Crystal, Symmetry, Functional, DOS at EF [per eV per atom]
Sr6Sb2ON, Fm-3m, r2SCAN+rVV10, 0.22